Computed values

LAK on r²SCAN geometries run on amorphous oxide of Ga and Zn in the atomic ratio 2:1, Ga atom (bonded to 5 O; 3.18 Å from the defect) at an O vacancy (charge 0; the missing O was bonded to 2 Ga and 1 Zn; nearest metals Ga at 1.5 Å, Ga at 1.7 Å, Zn at 2.2 Å, Ga at 3.2 Å and Ga at 3.3 Å) (remark: such values missed their lab check; a learned potential made the glass) finished: nuclear quadrupole coupling constant C_Q of ⁷¹Ga = 14.1 MHz
HSE06 on r²SCAN geometries run on amorphous phase of In-Ga-Zn-O with 1:2:1 cation stoichiometry, Ga atom (bonded to 5 O; 3.87 Å from the defect) at interstitial H (charge -1; as H on metal; nearest metals Zn at 1.5 Å, Ga at 2.1 Å, In at 3.3 Å, Zn at 3.4 Å and Ga at 3.5 Å) (remark: such values missed their lab check; a learned potential made the glass; usually not the lowest form at this charge; includes a lasting rearrangement of the glass; the sign means little, as η is near 1) finished: nuclear quadrupole coupling constant C_Q of ⁷¹Ga = 11.0 MHz
HSE06 on r²SCAN geometries run on InGaZnO4 quenched into the amorphous state at 3 K ps⁻¹, Ga atom (with a share of the trapped electrons; neighbours O at 1.85, 1.91 and 1.95 Å; nearest metal Ga at 2.37 Å; 1.92 Å from the defect) at an O vacancy (charge 0; the missing O was bonded to 3 Ga; nearest metals Ga at 1.7 Å, Ga at 1.9 Å, Ga at 2.4 Å, Ga at 2.8 Å and Zn at 3.3 Å) (remark: such values missed their lab check; a learned potential made the glass) finished: nuclear quadrupole coupling constant C_Q of ⁷¹Ga = -35.0 MHz, quadrupole asymmetry parameter η = 0.24
HSE06 on r²SCAN geometries run on amorphous oxide of In and Ga in the atomic ratio 1:1, Ga atom (bonded to 4 O; 3.48 Å from the defect) at an O vacancy holding two H (charge +2; as one H on metal and a hydroxyl; the missing O was bonded to 1 In and 2 Ga; nearest metals In at 2.0 Å, Ga at 2.2 Å, Ga at 2.2 Å, Ga at 3.2 Å and In at 3.3 Å) (remark: such values missed their lab check; a learned potential made the glass; the structure isn't a minimum in HSE06) finished: nuclear quadrupole coupling constant C_Q of ⁷¹Ga = -19.7 MHz
LAK on r²SCAN geometries run on amorphous phase of In-Ga-Zn-O with 4:2:3 cation stoichiometry, Ga atom (bonded to 5 O; 2.47 Å from the defect) at interstitial H (charge -1; as a hydroxyl; nearest metals Zn at 2.4 Å, Ga at 2.5 Å, Zn at 3.0 Å, In at 3.2 Å and Ga at 3.3 Å) (remark: such values missed their lab check; a learned potential made the glass; it may ionize in a larger cell; metals trap two of the electrons, and in HSE06 such forms are almost never as stable as charge +1; includes a lasting rearrangement of the glass) finished: nuclear quadrupole coupling constant C_Q of ⁷¹Ga = 8.2 MHz
r2SCAN run on amorphous Ga2O3, Ga atom (neighbours O at 1.80, 1.87, 1.89 and 1.90 Å; nearest metal Ga at 2.94 Å; 2.37 Å from the defect) at interstitial H (charge +1; as a hydroxyl; nearest metals Ga at 2.4 Å, Ga at 2.6 Å, Ga at 2.6 Å, Ga at 3.1 Å and Ga at 3.4 Å) (remark: such values missed their lab check; a learned potential made the glass; includes a lasting rearrangement of the glass) finished: nuclear quadrupole coupling constant C_Q of ⁷¹Ga = -23.5 MHz, quadrupole asymmetry parameter η = 0.28
HSE06 on r²SCAN geometries run on amorphous oxide of In and Ga in the atomic ratio 3:1, Ga atom (bonded to 4 O at 1.84 to 1.93 Å), defect-free, quenched sample 4 (remark: such values missed their lab check; a learned potential made the glass; the sign means little, as η is near 1) finished: nuclear quadrupole coupling constant C_Q of ⁷¹Ga = -13.8 MHz
r2SCAN run on amorphous phase of In-Ga-Zn-O with 1:4:1 cation stoichiometry, Ga atom (neighbours O at 1.79, 1.83, 1.88 and 1.90 Å; nearest metal Ga at 2.91 Å; 2.97 Å from the defect) at interstitial H (charge +1; as a hydroxyl; nearest metals Ga at 2.4 Å, Ga at 2.6 Å, In at 2.6 Å, Ga at 2.8 Å and Ga at 2.9 Å) (remark: such values missed their lab check; a learned potential made the glass; includes a lasting rearrangement of the glass) finished: nuclear quadrupole coupling constant C_Q of ⁷¹Ga = 21.8 MHz, quadrupole asymmetry parameter η = 0.28
LAK on r²SCAN geometries run on amorphous In-Ga-Zn oxide (In:Ga:Zn = 1:3:2), Ga atom (bonded to 4 O at 1.81 to 1.88 Å) (the lower in coupling of 2 such), defect-free, quenched sample 7 (remark: such values missed their lab check; a learned potential made the glass) finished: nuclear quadrupole coupling constant C_Q of ⁷¹Ga = -12.4 MHz
r²SCAN with semicore states run on amorphous In-Ga-Zn oxide (In:Ga:Zn = 2:2:1), Ga atom (bonded to 5 O at 1.84 to 2.16 Å), defect-free, quenched sample 7 (remark: such values missed their lab check; a learned potential made the glass) finished: nuclear quadrupole coupling constant C_Q of ⁷¹Ga = 14.2 MHz
r²SCAN with semicore states run on amorphous oxide of In and Ga in the atomic ratio 1:2, Ga atom (bonded to 5 O at 1.87 to 1.99 Å), defect-free, quenched sample 2 (remark: such values missed their lab check; a learned potential made the glass) finished: nuclear quadrupole coupling constant C_Q of ⁷¹Ga = -6.4 MHz
LAK on r²SCAN geometries run on amorphous phase of In-Ga-Zn-O with 3:1:2 cation stoichiometry, Ga atom (bonded to 4 O at 1.82 to 1.93 Å), defect-free, quenched sample 5 (remark: such values missed their lab check; a learned potential made the glass; the sign means little, as η is near 1) finished: nuclear quadrupole coupling constant C_Q of ⁷¹Ga = 16.0 MHz
HSE06 on r²SCAN geometries run on amorphous In-Ga-Zn oxide (In:Ga:Zn = 1:1:2), Ga atom (bonded to 4 O; 3.65 Å from the defect) at interstitial H (charge +1; as a hydroxyl; nearest metals Zn at 2.5 Å, Zn at 2.6 Å, Zn at 2.6 Å, Zn at 2.9 Å and Zn at 3.0 Å) (remark: such values missed their lab check; a learned potential made the glass; includes a lasting rearrangement of the glass; the sign means little, as η is near 1) finished: nuclear quadrupole coupling constant C_Q of ⁷¹Ga = -13.3 MHz
HSE06 on r²SCAN geometries run on amorphous phase of In-Ga-Zn-O with 2:1:1 cation stoichiometry, Ga atom (bonded to 4 O; 2.39 Å from the defect) at interstitial H (charge -1; as a hydroxyl; nearest metals Ga at 2.3 Å, Ga at 2.4 Å, Zn at 2.6 Å, Zn at 2.6 Å and Zn at 2.6 Å) (remark: such values missed their lab check; a learned potential made the glass; it may ionize in a larger cell; metals trap two of the electrons, and in HSE06 such forms are almost never as stable as charge +1) finished: nuclear quadrupole coupling constant C_Q of ⁷¹Ga = 27.9 MHz
r2SCAN run on amorphous phase of In-Ga-Zn-O with 3:2:1 cation stoichiometry, Ga atom (neighbours O at 1.82, 1.85, 1.85 and 1.86 Å; nearest metal Ga at 2.90 Å; 2.41 Å from the defect) at interstitial H (charge +1; as a hydroxyl; nearest metals Ga at 2.4 Å, Zn at 2.5 Å, Ga at 3.1 Å, In at 3.2 Å and Zn at 3.7 Å) (remark: such values missed their lab check; a learned potential made the glass) finished: nuclear quadrupole coupling constant C_Q of ⁷¹Ga = 18.2 MHz, quadrupole asymmetry parameter η = 0.40
r²SCAN with semicore states run on amorphous phase of In-Ga-Zn-O with 1:3:6 cation stoichiometry, Ga atom (bonded to 4 O at 1.83 to 1.87 Å), defect-free, quenched sample 2 (remark: such values missed their lab check; a learned potential made the glass) finished: nuclear quadrupole coupling constant C_Q of ⁷¹Ga = 16.2 MHz
r2SCAN run on amorphous phase of In-Ga-Zn-O with 1:1:4 cation stoichiometry, Ga atom (bonded to 4 O; 3.89 Å from the defect) at an O vacancy (charge 0; the missing O was bonded to 1 In, 1 Ga and 1 Zn; nearest metals In at 1.9 Å, Zn at 2.0 Å, Ga at 2.0 Å, Zn at 3.2 Å and Zn at 3.3 Å) (remark: such values missed their lab check; a learned potential made the glass; it may ionize in a larger cell) finished: nuclear quadrupole coupling constant C_Q of ⁷¹Ga = 12.9 MHz, quadrupole asymmetry parameter η = 0.83
r2SCAN run on amorphous oxide of Ga and Zn in the atomic ratio 1:2, Ga atom (bonded to 4 O; to 5 O without the defect; 3.41 Å from the defect) at interstitial H (charge -1; as H on metal; nearest metals Zn at 1.6 Å, Zn at 1.8 Å, Ga at 2.8 Å, Ga at 2.9 Å and Ga at 3.1 Å) (remark: such values missed their lab check; a learned potential made the glass; usually not the lowest form at this charge) finished: nuclear quadrupole coupling constant C_Q of ⁷¹Ga = -12.5 MHz, quadrupole asymmetry parameter η = 0.68
HSE06 on r²SCAN geometries run on amorphous In-Ga-Zn oxide (In:Ga:Zn = 2:1:2), Ga atom (neighbours O at 1.86, 1.89 and 1.90 Å; H at 1.60 Å; nearest metal Ga at 2.99 Å; 1.6 Å from the defect) at interstitial H (charge -1; as H on metal; nearest metals Ga at 1.6 Å, Ga at 2.1 Å, Zn at 2.9 Å, Ga at 3.2 Å and Ga at 3.2 Å) (remark: such values missed their lab check; a learned potential made the glass; usually not the lowest form at this charge) finished: nuclear quadrupole coupling constant C_Q of ⁷¹Ga = -10.6 MHz, quadrupole asymmetry parameter η = 0.53
LAK on r²SCAN geometries run on amorphous oxide of In and Ga in the atomic ratio 2:1, Ga atom (bonded to 5 O; 2.84 Å from the defect) at interstitial H (charge -1; as a hydroxyl; nearest metals In at 2.4 Å, In at 2.5 Å, In at 2.6 Å, Ga at 2.8 Å and In at 3.1 Å) (remark: such values missed their lab check; a learned potential made the glass; the structure isn't a minimum in HSE06; it may ionize in a larger cell; metals trap two of the electrons, and in HSE06 such forms are almost never as stable as charge +1) finished: nuclear quadrupole coupling constant C_Q of ⁷¹Ga = 8.0 MHz
LAK on r²SCAN geometries run on amorphous In-Ga-Zn oxide (In:Ga:Zn = 5:1:3), Ga atom (neighbours O at 1.80, 1.86 and 1.87 Å; H at 1.70 Å; nearest metal In at 2.95 Å; 1.7 Å from the defect) at an O vacancy holding one H (charge +1; as H on metal; the missing O was bonded to 2 In, 1 Ga and 1 Zn; nearest metals Ga at 2.0 Å, In at 2.3 Å, In at 2.5 Å, Zn at 2.5 Å and In at 3.4 Å) (remark: such values missed their lab check; a learned potential made the glass) finished: nuclear quadrupole coupling constant C_Q of ⁷¹Ga = -18.4 MHz, quadrupole asymmetry parameter η = 0.66